Computed values

rev-vdW-DF2 gives an interstitial hydrogen impurity just beneath the (110) face of molybdenum (1.8 H atoms/nm², lowest-energy site 2.15–4.3 Å below the surface) a vibrational frequency of H in the fixed host (lowest of three modes) of 1038 cm⁻¹, a vibrational frequency of H in the fixed host (middle of three modes) of 1471 cm⁻¹ and a vibrational frequency of H in the fixed host (highest of three modes) of 1502 cm⁻¹.

rev-vdW-DF2 predicts that subsurface H_i below the stepped Ir(211) surface (hydrogen overlayer of 9.6 atoms/nm² (7 per cell), most loosely bound atom at its most stable interstitial site 2.15–4.3 Å deep, others left adsorbed) has a vibrational frequency of H in the fixed host (lowest of three modes) of 331 cm⁻¹, a vibrational frequency of H in the fixed host (middle of three modes) of 353 cm⁻¹ and a vibrational frequency of H in the fixed host (highest of three modes) of 612 cm⁻¹.

rev-vdW-DF2 predicts that atomic H on the Ru/Si-terminated CsCl-type RuSi(110) surface (1.4 H atoms/nm², most stable site) has a vibrational frequency of H in the fixed host (lowest of three modes) of 288 cm⁻¹, a vibrational frequency of H in the fixed host (middle of three modes) of 450 cm⁻¹ and a vibrational frequency of H in the fixed host (highest of three modes) of 1862 cm⁻¹.

rev-vdW-DF2 gives the transition state for diffusion of H into the Si-terminated MnP-type RhSi(011) surface (axes b < a < c, 1.3 H atoms/nm², between its most stable site on the surface and that up to 2.15 Å deep) a vibrational frequency of H in the fixed host (lower of two modes across the path) of 591 cm⁻¹ and a vibrational frequency of H in the fixed host (higher of two modes across the path) of 1683 cm⁻¹.